Computed values

## Pd_Si in PtSi(011) (Si termination, depth 5.1 Å), shortest axis b, longest axis c
rev-vdW-DF2 results
h_Pd above the clean-surface top atomic plane: -5.09 Å
off-site relaxation distance of palladium: 0.18 Å
nearest Pd–Si separation: 2.52 Å
nearest Pd–Pt separation: 2.66 Å
atoms-in-molecules (AIM) charge of palladium: -0.26 e
largest host-lattice atomic displacement u_max: 0.33 Å

## Pd occupying a single Si vacancy 3.5 Å below the δ-Ni2Si(100) surface with Ni termination, shortest axis b, longest axis c
rev-vdW-DF2 results
h_Pd above the clean-surface top atomic plane: -3.74 Å
off-site relaxation distance of palladium: 0.22 Å
nearest Pd–Ni separation: 2.43 Å
nearest Pd–Si separation: 2.76 Å
atoms-in-molecules (AIM) charge of palladium: -0.35 e
largest host-lattice atomic displacement u_max: 0.24 Å